Simulation summary

Formula & System & Theory & Remark & Electric quadrupole coupling constant C_Q of the O-17 nucleus [MHz] \\
\hline
amorphous InGaZnO4 with a low mass density of 5.53 g cm⁻³ & O atom (bonded to 3 In and 1 Zn; 3.71 Å from the defect) at an O vacancy (charge +2; the missing O was bonded to 2 Ga and 3 Zn; nearest metals Zn at 2.1 Å, Ga at 2.2 Å, Zn at 2.4 Å, Zn at 2.4 Å and Ga at 2.8 Å) & LAK on r²SCAN geometries & such values missed their lab check; a learned potential made the glass; includes a lasting rearrangement of the glass; the sign means little, as η is near 1 & 3.07 \\